gaseous TiCp(NH2)3⁻, doublet, anion of: triamido(cyclopentadienyl)titanium by ωB97X-D3(BJ) => lowest Hirshfeld spin population (Nα − Nβ) of one amido ligand 0.00, highest Hirshfeld spin population of any NH2 group 0.04
gaseous SnF2(NH2)2⁺, doublet, cation of: diamidodifluorotin by ωB97X-D3(BJ) => lowest Hirshfeld spin population (Nα − Nβ) of one amido ligand 0.00, highest Hirshfeld spin population of any NH2 group 0.96
gaseous NbO(NH2)3⁺, doublet, cation of: triamidooxoniobium by ωB97X-D3(BJ) => lowest Hirshfeld spin population (Nα − Nβ) of one amido ligand 0.07, highest Hirshfeld spin population of any NH2 group 0.89
gaseous GeH(NH2)3⁺, doublet, cation of: triaminogermane by ωB97X-D3(BJ) => lowest Hirshfeld spin population (Nα − Nβ) of one amido ligand 0.00, highest Hirshfeld spin population of any NH2 group 0.48
gaseous InMe(NH2)2⁺, doublet, cation of: diamido(methyl)indium by ωB97X-D3(BJ) (remark: a structure keeps a stray imaginary mode) => lowest Hirshfeld spin population (Nα − Nβ) of one amido ligand 0.02, highest Hirshfeld spin population of any NH2 group 0.96
gaseous GeCl(NH2)2, name: diamidochlorogermanium by ωB97X-D3(BJ) => lowest Hirshfeld spin population (Nα − Nβ) of one amido ligand 0.10, highest Hirshfeld spin population of any NH2 group 0.16